Calculated properties

HfZr2TiO8 (space group P21), (001) surface | r²SCAN+rVV10 | surface energy σ: 1.62 J/m2
As$_{2}$MoTa (space group P-6m2), (20-23) slab | r²SCAN | surface energy σ: 1.72 J/m2
CuFeNiPt (space group Pmmm), (111) slab | r²SCAN | surface energy σ: 1.81 J/m2
LaCuZnAs2 (space group P3m1), (11-20) surface | r²SCAN | surface energy σ: 0.78 J/m2
Ag$_{8}$Ba (space group Cmmm), (151) slab | r²SCAN | surface energy σ: 0.66 J/m2
SrZn2Sb2 (space group Pnma), (011) surface | r²SCAN+rVV10 | surface energy σ: 0.65 J/m2
NdNiGe2 (neodymium nickel germanide) (space group Cmcm), (1 1 1)-oriented surface, without spin polarization | r²SCAN | surface energy σ: 1.23 J/m2
FePtSb6 (space group C2/m), (001) surface, no spin | r²SCAN | surface energy σ: 0.88 J/m2
BaPdCu (space group P-6m2), (10-11) surface | DFT-LDA | surface energy σ: 0.76 J/m2
pyrochlore Gd$_{2}$O$_{7}$Ti$_{2}$, (110) slab | r²SCAN | surface energy σ: 1.24 J/m2
In$_{2}$Ir$_{4}$Nb$_{3}$Sb$_{3}$ (space group P-43m), (110) slab | r²SCAN+rVV10 | surface energy σ: 2.19 J/m2
As$_{2}$AuCuTe$_{2}$ (space group Cc), (110) slab | r²SCAN (remark: may be polar) | surface energy σ: 0.29 J/m2
Ti2SeS3 (space group P-3m1), (0001) surface | r²SCAN | surface energy σ: 0.05 J/m2
LiMg$_{2}$PSb (space group P3m1), (0001) slab | r²SCAN+rVV10 | surface energy σ: 0.39 J/m2
AsGe$_{2}$P$_{3}$Zn$_{2}$ (space group C2), (20-1) slab | r²SCAN | surface energy σ: 0.90 J/m2
GaHf$_{2}$O$_{8}$Sb (space group Immm), (010) slab | r²SCAN | surface energy σ: 1.27 J/m2
TiWB2 (space group Amm2), (001) surface | r²SCAN | surface energy σ: 3.79 J/m2
Br$_{3}$OTb$_{2}$ (space group C2/m), (10-1) slab | r²SCAN+rVV10 | surface energy σ: 0.21 J/m2
ZrCr2 (space group I41/amd), (301) surface | r²SCAN | surface energy σ: 2.09 J/m2
B$_{12}$Sc$_{5}$Ta$_{2}$ (space group C2/m), (001) slab | r²SCAN | surface energy σ: 1.21 J/m2
CuIn$_{8}$O$_{8}$ (space group Fm-3m), (331) slab | r²SCAN | surface energy σ: 0.72 J/m2
B$_{2}$Se$_{4}$Zn (space group I-4), (102) slab | r²SCAN | surface energy σ: 0.42 J/m2
S$_{5}$SeZr$_{3}$ (space group Pnma), (101) slab | r²SCAN+rVV10 (remark: perhaps lowered by a distortion) | surface energy σ: 0.27 J/m2
Pt$_{4}$Si$_{3}$Zn (space group Pm), (011) slab | r²SCAN | surface energy σ: 1.37 J/m2